First-principles data

formula  symmetry  system  functional  remark  result
monoclinic Al2GaInP4  Cm  (001) biaxial strain, ε = -3%  GGA-PBEsol  -  energy difference ΔE with respect to the unstrained lattice 17.70 meV per atom; ⟨σ∥⟩ (tension positive) -4.491 GPa
antiperovskite Mn4N  -  uniaxial [001] strain of +1%  GGA-PBEsol  doubtful  lowest optical phonon frequency at Γ (imaginary shown as negative) 102.9 cm-1
orthorhombic MgHgCd2Te4  Pmm2  -  GGA-PBEsol  -  mean atomic volume 34.0 Å^3/atom
cubic InAuAgCa  F-43m  -  HISS  -  DOS within ~0.4 eV of EF 0.324 states/eV per atom; alloy formation enthalpy from the Fm-3m parent compounds CaAg2In and CaAu2In -13.13 meV per atom
trigonal Al3RhTi2  P3m1  -  PET-OMAD-S (machine-learned potential)  -  ΔHf -0.33 eV atom⁻¹
1T-NbSe2  P-3m1  uniaxial [1-100] strain of +0.75%  HSE06+D3(BJ)  -  DOS within ~0.2 eV of EF 0.426 states/eV per atom; ⟨vF⟩ 6.315 10⁵ m/s; energy difference ΔE with respect to the unstrained lattice 0.614 meV per atom; uniaxial stress (tension positive) 1.176 GPa
rhombohedral AlCo  R-3m  -  TM  -  DOS within ~0.4 eV of EF 0.472 states/eV per atom
monoclinic GaB3As3Sb  Cm  -  GGA-PBEsol  -  B0 100 GPa